## tetragonal NbZr2CN2 (I4mm)
DFT (PBEsol) results
ΔEf: -1.4 eV/atom

## rhombohedral BaAs2B2O7 (R32)
DFT (r2SCAN) results
lowest q = 0 optical phonon frequency ν_opt (minus sign if imaginary): 60.48 cm-1
lattice thermal conductivity at room temperature, averaged over x, y and z: 2.593 W m-1 K-1
phonon thermal conductivity κph in the plane normal to c at room temperature: 3.450 W m-1 K-1
Tr(κL)/3 at room temperature with zero isotopic mass variance: 2.593 W m-1 K-1

## orthorhombic Eu4AgAs (Cmmm)
rVV10 results
remark: without LO-TO splitting
maximum zone-center phonon frequency (no LO-TO splitting): 119 cm-1

## orthorhombic MoNi3 (Pmmm)
BLYP results
remark: doubtful: it includes the strain energy of another functional's geometry
relative total energy (I4/mmm phase taken as zero): 42.60 meV per atom

## Rb2CdF2Br2 (I4/mmm)
r2SCAN+D3(BJ) results
ΔEf: -2.3 eV/atom

## tetragonal Ga4BP5 (I-4m2)
hybrid DFT (HSE06) results
computed minimum direct band gap: 1.427 eV

## tetragonal CaSeO4 (I-4)
MACE-MPA-0 (machine-learned potential) results
remark: doubtful: it relaxed to a cell whose proportions differ from the given one's by over 8%
B0: 12 GPa

## rhombohedral Pd3Se2 (R32), pressure: 2.5 GPa
HSEsol results
average volume per atom: 18 Å^3/atom

## hexagonal V3N (P6322)
hybrid DFT (HSE06) results
D(E) averaged from about 0.2 eV below to about 0.2 eV above EF: 0.654 states/eV per atom

## orthorhombic WHfO4 (Imm2), fixed WTiO4 cell
DFT (PBEsol) results
lowest q = 0 optical phonon frequency ν_opt (minus sign if imaginary): -122.4 cm-1

## hexagonal Cu2Si (P-62m)
DFT (PBEsol) results
lowest q = 0 optical phonon frequency ν_opt (minus sign if imaginary): 87.76 cm-1
phonon-limited basal-plane resistivity at room temperature: 15.08 μΩ·cm
c-axis ρe-ph at room temperature: 16.47 μΩ·cm
λep: 0.324
300 K electron mean free path: 11.23 nm

## Zr5SiN8 (R-3m)
hybrid DFT (HSE06) results
remark: doubtful: the cell and its end members may not have kept one structure
energy of mixing ΔE_mix (reference states: Si3N4 and Zr3N4, both in space group Fd-3m): 184.4 meV per atom